Crystal; Symmetry; System; experiment; Method; Remark; ΔE_f [eV per atom]
FeRhCu2; I-4m2; -; -; OFR2; doubtful: it includes the strain energy of another functional's geometry; 0.03
Ag2CdSiSSe3; Cm, no. 8; -; -; r²SCAN; -; -0.47
Rb3TlTa2S2Br10; Pmm2, no. 25; -; -; PET-MAD-S 1.6 (machine-learned potential); -; -1.51
cesium rubidium palladium selenide (CsRbPdSe2); C2/m, no. 12; -; -; vdW-DF-cx; doubtful: it includes the strain energy of another functional's geometry; -0.91
titanium molybdenum sulfide (TiMo2S6); Cm, no. 8; atomically thin sheet, layer number N = 1; -; HSE06+D3(BJ); doubtful: it includes the strain energy of another functional's geometry; -0.99
VPtSe3Te; Pm, no. 6; atomically thin sheet, layer number N = 1; -; optB86b-vdW; doubtful: it includes the strain energy of another functional's geometry; -0.36
silver copper aluminum telluride (AgCuAl2Te4); I-42m, no. 121; -; -; PBEsol; -; -0.28
Y2Sc6AlGaN10; C2, no. 5; -; -; PBEsol; -; -1.68
Sr3MgIn2; P4/mmm; -; -; PET-OMat-S (machine-learned potential); doubtful: it relaxed to a cell whose proportions differ from the given one's by over 8%; -0.32
michenerite (PdBiTe); -; -; -; PBEsol; -; -0.36
rock-salt indium(III) arsenide; -; -; InAs (F-43m): formation enthalpy -58.6 kJ/mol (298 K); vdW-DF-cx; -; -0.09
strontium hafnium zirconium oxide (Sr2HfZrO6); I4/m, no. 87; -; -; WC; doubtful: it includes the strain energy of another functional's geometry; -3.40
LaY2Ni4Zn2 intermetallic; C2/m, no. 12; -; -; r²SCAN; -; -0.41
NaLa2TlSe3S; Pm, no. 6; -; -; PET-OMat-S (machine-learned potential); -; -1.62
Pd2Au8Al intermetallic; C2/m, no. 12; -; -; PBEsol; -; -0.16
yttrium aluminum niobium oxide (YAlNb2O8); C2, no. 5; -; -; PBEsol; -; -3.03
strontium thorium chloride (SrThCl6); R-3, no. 148; -; -; SOGGA; doubtful: it includes the strain energy of another functional's geometry; -2.24
InAl4As3Sb2; Imm2; -; -; MACE-MPA-0 (machine-learned potential); -; -0.28
CuBSTe; I212121; -; -; PET-OMat-S (machine-learned potential); -; -0.04
Ti5Pd intermetallic; Cmmm, no. 65; -; -; PET-OMat-S (machine-learned potential); -; -0.19
Ni6Pd2Sn3Sb; Pmm2; -; -; PET-OMat-S (machine-learned potential); -; -0.16
In5SnSb3Te; P1, no. 1; -; -; PET-OMat-S (machine-learned potential); -; -0.13
In7Sn5 intermetallic; Pmm2, no. 25; -; -; r²SCAN; -; 0.10
Sc5Bi4Te; I4/m; -; -; r²SCAN+SOC; doubtful: it includes the strain energy of another functional's geometry; -0.94
Hf5ScMn2Ru4 intermetallic; I4/mmm, no. 139; -; -; PBEsol; -; -0.56
magnesium cadmium mercury sulfide (MgCd2Hg2S5); I-4m2, no. 119; -; -; HSE06; -; -0.72
Pb4Sn2S2Te3Se; Amm2; -; -; LAK; doubtful: it includes the strain energy of another functional's geometry; -0.42
CdIn4As4Se; R3m, no. 160; -; -; PET-OMAD-S (machine-learned potential); -; -0.26
CsRb3Pt2Bi4; Amm2; -; -; r²SCAN; -; -0.47
Cu8P; I4/mmm; -; -; vdW-DF2; doubtful: it includes the strain energy of another functional's geometry; 0.17
TaNb3As2P2; C2, no. 5; -; -; SCAN; doubtful: it includes the strain energy of another functional's geometry; -0.85
niobium germanide (Nb5Ge); Cmmm, no. 65; -; -; PBEsol; -; -0.19